r2SCAN+D4 predicts that La6Sn6V5S22 (space group P-1) has a formation energy from the elements of -1.53 eV per atom.
r2SCAN predicts that the (110) surface of Li4La2BeSiO8 (space group P-42m) has a surface energy γ of 0.97 J/m^2.
r2SCAN gives YIr2O6 (space group C2/m) a cell volume per atom of 12.4 Å3/atom.
r2SCAN predicts that CaTiTeO6 (space group Pna21) has a shear modulus μ of 90 GPa and a Young's modulus E of 223 GPa.
a fit to the RPA's screening (on r2SCAN's bands) gives W12Po2Se11S11 (space group P31m) a range-separation parameter μ of 1.33 Å⁻¹.
r2SCAN+rVV10 gives RbNaLi6Si8O20 (space group C2/m) a formation energy from the elements of -2.82 eV per atom.
r2SCAN predicts that the (100) surface of Mg2Ag3Ga (space group Cmmm) has a surface energy γ of 0.96 J/m^2.
r2SCAN gives Ba15V32Sb2O83(SeO3)15 (space group Pm) a formation energy from the elements of -2.30 eV per atom.
r2SCAN predicts that Y12Co35GaB24 (space group Cmmm) has a D_calc of 7.36 g/cm^3, an energy relative to competing phases of 57 meV per atom, an E_coh of 5.48 eV per atom and a density of states at the Fermi energy of 0.22 per eV per atom.
r2SCAN predicts that a (001)-oriented SrScHf2N4 surface (space group Imma) has a surface energy γ of 1.02 J/m^2.
the study of doping limits (r2SCAN+rVV10, against HSE06's band edges) gives antifluorite dirubidium selenide (space group Fm-3m) a lowest Fermi level attainable by p-type doping, referenced to the VBM of 0.56 eV and a depth of the n-type pinning level below the bottom of the conduction band of -0.87 eV.
r2SCAN+U+rVV10, with faces that a learned potential relaxed and DFT didn't predicts that K2WMo2O10 (space group P212121) has a formation energy of a 5 nm nanoparticle from MLIP-relaxed slabs (no DFT relaxation) of -2.076 eV per atom.
HSE06 predicts that Ca3CuAsSe2 (space group P63/mmc) has a calculated band-gap energy of 1.03 eV.
Measurements on V2O5 (Pmmn) find a formation enthalpy of -370.6 kcal/mol (298.15 K). r2SCAN+D4 gives vanadia (space group I4/m) a formation energy from the elements of -2.46 eV per atom.
r2SCAN gives Ba2Cu2Te (space group R-3m) a formation energy from the elements of -0.74 eV per atom.
r2SCAN gives a (111)-oriented niobium(IV) oxide surface (space group P21/c) a vacuum work function of 4.16 eV.